Computed values

| compound | system | method | remark | number of broken back bonds in the cell |
|---|---|---|---|---|
| S-adsorbed Cu(100) (θ = 3.9 S/nm², initially adsorbate-free surface) | 1.01 nm² supercell | r²SCAN+rVV10 | - | 0 |
| initially pristine α-Al$_{2}$O$_{3}$(1-102) with HF adsorbed at 12.3 nm⁻² | 1.22 nm² supercell | r²SCAN+rVV10 | a rebuilt layer, which a real surface needn't reach | 20 |